* bixbyite In2O3 in Ia-3, magnesium replacing indium, charge 0, spin 1/2, on the In site with 6 O at a mean 2.19 Å, about C2 symmetry, nucleus: In with 6 O at 2.12 to 2.23 Å, 2.23 Å from the atom with the most spin, mean of 2 alike: r²SCAN on HSE06 geometries (remark: a lower, rearranged state exists) ¹¹⁵In nuclear quadrupole coupling constant 130 MHz, spin-up minus spin-down electron count in the atom's Voronoi cell -0.004 electrons
* free-standing (100) slab of antipolar orthorhombic (Pbca) ZrO2 with 6 cation layers, indexed on a 10.1 × 5.3 × 5.1 Å cell, bare: r²SCAN+rVV10 (remark: the same calculation in HSE06 missed its lab check; the k-mesh can miss a band edge) ionisation potential from the bulk valence band maximum averaged over the two faces 7.77 eV